First-principles data

| formula | case | theory | remark | transition level above valence band of monolayer WSe2 (-2/-4) [eV] | transition level below conduction band of monolayer WSe2 (-2/-4) [eV] | transition level above valence band of amorphous HfO2 (-2/-4) [eV] | transition level below conduction band of amorphous HfO2 (-2/-4) [eV] |
|---|---|---|---|---|---|---|---|
| V_W near the a-HfO$_2$/1L-WSe$_2$ interface | 3.2 Å from interface 1 on the monolayer WSe$_2$ side, 6-fold Se-coordinated site | HSE06+D3(BJ) | one site in one model; the carrier is trapped on other atoms nearby; not converged with the cell's size; a broken-symmetry spin state; this method missed its lab check | 1.04 | 0.71 | 3.40 | 2.16 |